| compound | symmetry | system | functional | remark | result |
|---|---|---|---|---|---|
| PtBaN | P42/mmc | V_Pt^0, relative to the pure elements, supercell of 24 atoms | MACE-MPA-0 (machine-learned potential) | - | defect formation energy 1.6 eV |
| Ir2Si | Pnma | Co_Ir (site 1 of 2), on 1 of 16 sublattice sites | hybrid DFT (HSE06) | doubtful: it includes the strain energy of another functional's geometry | substitution energy E_sub 0.9 eV |
| Y2Pd2Au | P4/mbm | (100) surface, 14.8 Å film | DFT (PBEsol) | - | D(E) averaged from about 0.2 eV below to about 0.2 eV above EF 0.612 states/eV per atom |
| Cu3Co3S8 | R-3m | Ni_Cu (6-fold site), on 1 of 6 sublattice sites | DFT (PBEsol) | - | D(E) averaged from about 0.4 eV below to about 0.4 eV above EF 0.518 states/eV per atom |
| Al3Ni5 | Cmmm | - | SG4 | - | D(E) averaged from about 0.4 eV below to about 0.4 eV above EF 0.458 states/eV per atom |
| Ti2Pd9Al | P4/mmm | Zn substituting for Al, 1 in 4 | DFT (r2SCAN) | - | substitution energy E_sub 1.1 eV |
| (0001)-oriented CrSi2-type niobium digermanide surface | - | film thickness 13.5 Å | HSE12 | - | E_vac − EF 4.3 eV |
| GaAuTe2 | P1 | Si_Ga (next to 1 Au and 4 Te), on 1 of 8 sublattice sites | r2SCAN+D3(BJ) | - | calculated E_LUMO − E_HOMO 0.000 eV |
| Y5Se5S2 | C2/m | Te_S, on 1 of 6 sublattice sites | mBEEF | - | D(E) averaged from about 0.4 eV below to about 0.4 eV above EF 0.178 states/eV per atom |
| GaMn | R-3m | Ge_Ga (site 1 of 3), on 1 of 13 sublattice sites | DFT (PBEsol) | - | D(E) averaged from about 0.4 eV below to about 0.4 eV above EF 0.867 states/eV per atom; spin polarisation in the vicinity of the Fermi level 19.47 %; total magnetic moment per cell 23.34 Bohr magnetons; highest spin magnetic moment among all atomic sites 2.143 Bohr magnetons |
| KCsSb3 | Fmmm | Sr_K, on 1 of 6 sublattice sites | r2SCAN+rVV10 | - | calculated E_LUMO − E_HOMO 0.000 eV |
| zinc-blende BeS | F-43m | Br substituting for S, 6.25% Br | PBE0 | doubtful | total magnetic moment per cell 0.250 Bohr magnetons; highest spin magnetic moment among all atomic sites 0.012 Bohr magnetons |
| Mg3Pb4S3Se4 | Cm | As substituting for Se (site 4 of 4), 1 in 12 | r2SCANh | doubtful | total magnetic moment per cell 0.500 Bohr magnetons; highest spin magnetic moment among all atomic sites 0.147 Bohr magnetons |
| Cs2Se3 | Cmc21 | - | DFT (PBEsol) | - | ΔHf -0.8 eV per atom |
| (010)-oriented Ga4InAsSb4 surface | Cm | film thickness 8.6 Å | HISS | - | calculated band gap Eg 1.4 eV |
| PtFe4Hf | F-43m | V_Hf^0, 24-atom supercell | DFT (r2SCAN) | - | D(E) averaged from about 0.4 eV below to about 0.4 eV above EF 0.642 states/eV per atom; spin polarisation in the vicinity of the Fermi level -56.63 %; highest spin magnetic moment among all atomic sites 2.774 Bohr magnetons |